formula; symmetry; functional; enthalpy of formation [eV atom⁻¹]
RePt5; Cmmm; PET-OMat-S (machine-learned potential); -0.04